Calculated properties

r2SCAN+U+rVV10 gives triclinic CuMgO₁₀Se₃Te (space group P1̄, No. 2) a density of 4.75 g/cm³ and an energy above competing phases of 23 meV/atom.
r2SCAN predicts that the (210) cubic FeRu₂Sn surface (space group Fm3̄m, No. 225) has a work function of 4.24 eV.